Calculated properties

* ScVCo in No. 74: r2SCAN site moments (Sc) 0.08 μB, site moments (V) 0.61 μB, site moments (Co) -0.41 μB
* Ni3RhCu in No. 11: r2SCAN site moments (Rh) 0.86 μB
* La2NiTiS5 in No. 36: r2SCAN site moments (Ni) 0.30 μB, site moments (Ti) -0.26 μB
* Ba2USe2S2 in No. 139: r2SCAN+rVV10 site moments (U) 1.85 μB, site moments (Se) -0.03 μB, site moments (S) -0.05 μB
* RbPuSn2Br8 in No. 2: r2SCAN+U site moments (Pu) 4.81 μB
* Sc7Fe2Te2 in No. 44: r2SCAN site moments (Fe) 2.27 μB
* NiMnSe4 in No. 10: r2SCAN+rVV10 site moments (Ni) 0.25 μB, site moments (Mn) 3.26 μB
* Sc6FeAg2 in No. 38: r2SCAN site moments (Fe) -2.06 μB
* MnFeTe4 in No. 10: r2SCAN+rVV10 site moments (Mn) 3.67 μB, site moments (Fe) 2.60 μB
* Mn3ICl7 in No. 8: r2SCAN+U+rVV10 site moments (I) -0.19 μB
* Ba5MgGa2 in No. 140: r2SCAN site moments (Ga) 0.05 μB
* Ba7PdBi2O2 in No. 139: r2SCAN+rVV10 site moments (Pd) 0.05 μB
* RbCe2Br8 in No. 2: r2SCAN+U site moments (Ce) 0.58 μB
* URh5Zn2 in I4/mmm: r2SCAN site moments (U) -0.27 μB
* CoIr3 in No. 139: r2SCAN site moments (Co) 2.08 μB
* Tl2PaBr6 in No. 14: r2SCAN+rVV10 site moments (Pa) 0.96 μB